DFT results

orthorhombic Ca2SrSiH2 [Pnma] | r²SCAN | ΔH_f: -0.58 eV per atom
trigonal NdSb4Te4 [P-3m1] | r2SCAN+rVV10 | ΔH_f: -0.42 eV per atom
tetragonal Cd3Mg2S5 [I-4m2] | r2SCAN+rVV10 | ΔH_f: -1.13 eV per atom
VCoBe2 [I4/mmm] | r²SCAN | ΔH_f: -0.09 eV per atom
tetragonal Ru2CsP2 [I4/mmm] | r2SCAN+rVV10 | ΔH_f: -0.73 eV per atom
orthorhombic CrMn2LiO4 [Imma] | r2SCAN+U | ΔH_f: -2.11 eV per atom
orthorhombic Mn2CrC2 [Pnma], NM calculation | PBE | ΔH_f: -0.05 eV per atom
cubic BiU [Pm-3m] | PBE | ΔH_f: 0.10 eV per atom [measured: BiU (Fm-3m): formation enthalpy = -0.382 eV/atom (298 K)]
tetragonal As2O3 [P42/mbc] | PBE | ΔH_f: -0.95 eV per atom [measured: As4O6 (monoclinic, P21/c): formation enthalpy = -313 kcal/mol (298 K)]
orthorhombic AuCs [Pnma] | r²SCAN | ΔH_f: -0.37 eV per atom
tetragonal Al2BaTe4 [P4/nbm] | r2SCANh | ΔH_f: -1.13 eV per atom
La3Ir4Si4 [Immm] | PBE | ΔH_f: -0.99 eV per atom
triclinic Sn3Sc2I8Br4 [P-1] | r2SCAN+rVV10 | ΔH_f: -1.08 eV per atom
orthorhombic LaLiCs2Sb2 [Ibam] | r²SCAN | ΔH_f: -0.87 eV per atom
tetragonal Li6AsF3 [P4/nmm] | r²SCAN | ΔH_f: -2.12 eV per atom
Ca3N2 [R-3c] | r²SCAN | ΔH_f: -0.94 eV per atom [measured: Ca3N2 (Ia-3): formation enthalpy = -103.2 kcal/mol]
orthorhombic TbCsSiS4 [P212121] | r2SCAN+rVV10 | ΔH_f: -1.70 eV per atom
hexagonal Be2WC2 [P63/mmc] | r²SCAN | ΔH_f: -0.22 eV per atom
tetragonal InAuTe2 [I-42d] | HSE06+D3 | ΔH_f: -0.21 eV per atom
NaLi3O2 [Ibam] | r2SCANh | ΔH_f: -1.76 eV per atom
tetragonal GaNiCoMg [P4/nmm] | r²SCAN | ΔH_f: -0.16 eV per atom
orthorhombic Si3As2P [Amm2] | r²SCAN | ΔH_f: -0.13 eV per atom
NASICON-type Na3Fe2P3O12 [C2/c] | r2SCAN+U | ΔH_f: -2.35 eV per atom
trigonal SnTi2MgO6 [P-3] | r2SCAN+rVV10 | ΔH_f: -2.93 eV per atom